{"compound": "Hg2SSe5Te2Zn6", "space_group": "P1", "system": "closely spaced dopants", "method": "SCAN0", "remark": "doubtful: it includes the strain energy of another functional's geometry", "interaction energy of the pair (negative for attraction) [eV]": -0.079}